Simulation summary

TiNb2CN2 [P3m1]; PET-OMAD-S (machine-learned potential); lowest Γ-point phonon frequency excluding acoustic modes (imaginary reported as negative): 121.3 cm^-1
HgZnTe2 [R3m], +3.6% biaxial strain in the (11-20) plane; Stillinger-Weber (force field); lowest Γ-point phonon frequency excluding acoustic modes (imaginary reported as negative): 46.83 cm^-1
Li2TiSiO5 [P4/nmm]; DFT-PBEsol; lowest Γ-point phonon frequency excluding acoustic modes (imaginary reported as negative): -34.49 cm^-1; mean high-frequency relative permittivity: 3.596; static refractive index n(0) averaged over directions: 1.896; extraordinary minus ordinary refractive index: -0.062
Zr₃Si₃N₈ [P6̄]; MACE-MPA-0 (machine-learned potential); lowest Γ-point phonon frequency excluding acoustic modes (imaginary reported as negative): -211.9 cm^-1
AuPd₂Sn [Ama2]; SevenNet-l3i5 (machine-learned potential); lowest Γ-point phonon frequency excluding acoustic modes (imaginary reported as negative): 24.09 cm^-1
germanium (Ge), isolated sheet; DFT-PBE; lowest Γ-point phonon frequency excluding acoustic modes (imaginary reported as negative): -148.3 cm^-1
tetragonal hafnium dioxide, -0.75% biaxial strain parallel to (001); DFT-PBE; lowest Γ-point phonon frequency excluding acoustic modes (imaginary reported as negative): 66.58 cm^-1; mean high-frequency relative permittivity: 5.017; vs experimental value: unstrained HfO2 (phase not stated): electronic permittivity 4 (from refractive index squared)
Hf₂SnGeO₈ [P2/m]; SevenNet-0 (machine-learned potential); lowest Γ-point phonon frequency excluding acoustic modes (imaginary reported as negative): 80.07 cm^-1
rutile stannic oxide [P4₂/mnm], +0.75% biaxial strain parallel to (110); DFT (LDA); lowest Γ-point phonon frequency excluding acoustic modes (imaginary reported as negative): 51.07 cm^-1
Ge2SSe, sheet; WC; lowest Γ-point phonon frequency excluding acoustic modes (imaginary reported as negative): 73.32 cm^-1
α-titanium, -1.6% biaxial strain parallel to (0001); EAM (force field); lowest Γ-point phonon frequency excluding acoustic modes (imaginary reported as negative): 114.2 cm^-1
Ba2SrTi3O9 [Pmm2], -1% uniaxial strain along [010]; rigid-ion Morse (force field) (remark: doubtful); lowest Γ-point phonon frequency excluding acoustic modes (imaginary reported as negative): 102.4 cm^-1